α-Al2O3 [R-3c], C on O's site next to Y on Al's site, charge +1, spin 1/2, about C1 symmetry, nucleus: Al with 5 O at 1.86 to 1.99 Å and 1 C at 2.10 Å, 2.1 Å from the atom with the most spin; PBEsol on HSE06 geometries (remark: a lower, rearranged state exists); quadrupole coupling constant CQ(²⁷Al) -3.63 MHz; atomic spin population (Voronoi partitioning) 0.031 electrons
AlN, Ga_Al–H_i, charge 0, spin 1/2, about Cs symmetry, nucleus: Al with 4 N at 1.88 to 1.90 Å, 3.97 Å from the atom with the most spin; r2SCAN on HSE06 geometries (remark: this charge is never the stable one); quadrupole coupling constant CQ(²⁷Al) 1.80 MHz; atomic spin population (Voronoi partitioning) 0.012 electrons